Computed values

r²SCAN predicts that LaYCu2Ga2 [P-3m1] has a shear modulus μ of 38.1 GPa, an elastic modulus (E) of 98.7 GPa, a Poisson coefficient of 0.29, a density of 6.61 g/cm3, a bulk modulus of elasticity of 78.4 GPa and a universal anisotropic index of 0.39.
r²SCAN predicts that ErPtSb [F-43m] has a shear modulus μ of 55.9 GPa, an elastic modulus (E) of 144 GPa, a Poisson coefficient of 0.29, a density of 11.5 g/cm3, a bulk modulus of elasticity of 113 GPa and a universal anisotropic index of 0.01.
r²SCAN+rVV10 predicts that triclinic C$_{12}$H$_9$CdN$_3$O$_4$ [P-1] has a shear modulus μ of 5.6 GPa, an elastic modulus (E) of 15.2 GPa, a Poisson coefficient of 0.36, a density of 2.18 g/cm3, a bulk modulus of elasticity of 17.8 GPa and a universal anisotropic index of 3.7.
r²SCAN predicts that orthorhombic ErPS [Pnma] has a shear modulus μ of 60.0 GPa, an elastic modulus (E) of 147 GPa, a Poisson coefficient of 0.23, a density of 6.60 g/cm3, a bulk modulus of elasticity of 90.5 GPa and a universal anisotropic index of 0.39.
r²SCAN predicts that tetragonal Y$_4$ZnIn$_3$ [P4/mmm] has a shear modulus μ of 34.9 GPa, an elastic modulus (E) of 88.5 GPa, a Poisson coefficient of 0.27, a density of 6.25 g/cm3, a bulk modulus of elasticity of 63.8 GPa and a universal anisotropic index of 1.5.
r²SCAN+U predicts that CoNbO4 [C2/m] has a shear modulus μ of 81.8 GPa, an elastic modulus (E) of 215 GPa, a Poisson coefficient of 0.31, a density of 5.08 g/cm3, a bulk modulus of elasticity of 192 GPa and a universal anisotropic index of 1.0.
r²SCAN gives cubic MgZrPt$_2$ [Fm-3m] a shear modulus μ of 40.1 GPa, an elastic modulus (E) of 111 GPa, a Poisson coefficient of 0.39, a density of 12.1 g/cm3, a bulk modulus of elasticity of 162 GPa and a universal anisotropic index of 1.1.
r²SCAN gives monoclinic CaLa$_5$Ir$_4$ [C2/m] a shear modulus μ of 19.7 GPa, an elastic modulus (E) of 54.3 GPa, a Poisson coefficient of 0.37, a density of 9.34 g/cm3, a bulk modulus of elasticity of 70.2 GPa and a universal anisotropic index of 3.2.